Calculated properties

Crystal, Method, Length of the newly formed Si–I bond in the first product [Å], "Si-I Mayer BO (bond formed, product 1)", Hirshfeld charge of Si in the first product [e], "H-O distance (new bond, second product) [Å]", Mayer bond order between the newly bonded H and O atoms in the second product
the gas-phase protolysis SiI3OCH3 + HI → SiI4 + CH3OH, ωB97X-D3(BJ), 2.40, 1.23, 0.15, 0.96, 0.98